Calculated properties

Within r²SCAN+rVV10, B1 YP is found to have a spin polarization of the current (negative for minority spin) of 0.00 %, an rms Fermi velocity of 6.06 10⁵ m/s, a lowest Drude plasma frequency in any crystal direction of 1.81 eV, a resistivity scaling figure of merit ρ0 × λ of 93.4 10⁻¹⁶ Ω m², a best-axis ρλ product of 93.4 10⁻¹⁶ Ω m² and a highest ρλ among the transport axes of 93.4 10⁻¹⁶ Ω m².
Within r²SCAN+rVV10, TlPb₃Se₄ (space group Cmmm, #65) is found to have a spin polarization of the current (negative for minority spin) of 0.00 %, an rms Fermi velocity of 5.00 10⁵ m/s, a lowest Drude plasma frequency in any crystal direction of 2.46 eV, a resistivity scaling figure of merit ρ0 × λ of 29.3 10⁻¹⁶ Ω m², a best-axis ρλ product of 25.1 10⁻¹⁶ Ω m² and a highest ρλ among the transport axes of 43.3 10⁻¹⁶ Ω m².
CaCu4In (space group F-43m) was studied in r²SCAN, where its spin polarization of the current (negative for minority spin) equals 0.00 %, its lowest Drude plasma frequency in any crystal direction equals 5.19 eV, its highest Drude plasma frequency along any direction equals 5.19 eV, its resistivity scaling figure of merit ρ0 × λ equals 11.8 10⁻¹⁶ Ω m², its best-axis ρλ product equals 11.8 10⁻¹⁶ Ω m² and its highest ρλ among the transport axes equals 11.8 10⁻¹⁶ Ω m².
Nb₄SiC₃ (space group P6₃/mmc, #194) was studied in r²SCAN, where its spin polarization of the current (negative for minority spin) equals 0.00 %, its lowest Drude plasma frequency in any crystal direction equals 3.76 eV, its highest Drude plasma frequency along any direction equals 5.08 eV, its resistivity scaling figure of merit ρ0 × λ equals 13.0 10⁻¹⁶ Ω m², its best-axis ρλ product equals 9.9 10⁻¹⁶ Ω m² and its highest ρλ among the transport axes equals 15.5 10⁻¹⁶ Ω m².
Within r²SCAN, Ba₃PbBi₂O₉ (space group C2/m, #12) is found to have a spin polarization of the current (negative for minority spin) of 0.00 %, a lowest Drude plasma frequency in any crystal direction of 2.17 eV, a highest Drude plasma frequency along any direction of 2.44 eV, a resistivity scaling figure of merit ρ0 × λ of 61.0 10⁻¹⁶ Ω m², a best-axis ρλ product of 53.1 10⁻¹⁶ Ω m² and a highest ρλ among the transport axes of 67.5 10⁻¹⁶ Ω m².
Within r²SCAN, fcc Y (space group Fm-3m) is found to have a spin polarization of the current (negative for minority spin) of 0.00 %, a lowest Drude plasma frequency in any crystal direction of 4.14 eV, a highest Drude plasma frequency along any direction of 4.14 eV, a resistivity scaling figure of merit ρ0 × λ of 10.6 10⁻¹⁶ Ω m², a best-axis ρλ product of 10.6 10⁻¹⁶ Ω m² and a highest ρλ among the transport axes of 10.6 10⁻¹⁶ Ω m².
Within r²SCAN, AcAu3 (space group P63/mmc) is found to have a spin polarization of the current (negative for minority spin) of 0.00 %, a lowest Drude plasma frequency in any crystal direction of 2.92 eV, a highest Drude plasma frequency along any direction of 5.69 eV, a resistivity scaling figure of merit ρ0 × λ of 27.0 10⁻¹⁶ Ω m², a best-axis ρλ product of 14.4 10⁻¹⁶ Ω m² and a highest ρλ among the transport axes of 48.0 10⁻¹⁶ Ω m².
Within r²SCAN, SrAgGe (space group P-6m2, #187) is found to have a spin polarization of the current (negative for minority spin) of 0.00 %, a lowest Drude plasma frequency in any crystal direction of 3.66 eV, a highest Drude plasma frequency along any direction of 5.61 eV, a resistivity scaling figure of merit ρ0 × λ of 19.3 10⁻¹⁶ Ω m², a best-axis ρλ product of 12.1 10⁻¹⁶ Ω m² and a highest ρλ among the transport axes of 27.6 10⁻¹⁶ Ω m².
Within r²SCAN+rVV10, HfTeSe (space group P3m1, #156) is found to have a spin polarization of the current (negative for minority spin) of 0.00 %, an rms Fermi velocity of 2.26 10⁵ m/s, a lowest Drude plasma frequency in any crystal direction of 0.12 eV, an ωp,a of 0.36 eV, a b-axis plasma frequency of 0.36 eV and a Drude plasma frequency for E ∥ c of 0.12 eV.
Within r²SCAN, Mg₂RuSn (space group F-43m, #216) is found to have a spin polarization of the current (negative for minority spin) of 0.00 %, a lowest Drude plasma frequency in any crystal direction of 5.45 eV, a highest Drude plasma frequency along any direction of 5.45 eV, a resistivity scaling figure of merit ρ0 × λ of 10.0 10⁻¹⁶ Ω m², a best-axis ρλ product of 10.0 10⁻¹⁶ Ω m² and a highest ρλ among the transport axes of 10.0 10⁻¹⁶ Ω m².
Pt3Si2 (space group I4/mmm) was studied in r²SCAN, where its spin polarization of the current (negative for minority spin) equals 0.00 %, its lowest Drude plasma frequency in any crystal direction equals 4.00 eV, its highest Drude plasma frequency along any direction equals 7.30 eV, its resistivity scaling figure of merit ρ0 × λ equals 11.0 10⁻¹⁶ Ω m², its best-axis ρλ product equals 8.5 10⁻¹⁶ Ω m² and its highest ρλ among the transport axes equals 26.2 10⁻¹⁶ Ω m².
NaHf₃N₄ (space group Pm-3m, #221) was studied in r²SCAN, where its spin polarization of the current (negative for minority spin) equals 0.00 %, its lowest Drude plasma frequency in any crystal direction equals 5.20 eV, its highest Drude plasma frequency along any direction equals 5.20 eV, its resistivity scaling figure of merit ρ0 × λ equals 18.2 10⁻¹⁶ Ω m², its best-axis ρλ product equals 18.2 10⁻¹⁶ Ω m² and its highest ρλ among the transport axes equals 18.2 10⁻¹⁶ Ω m².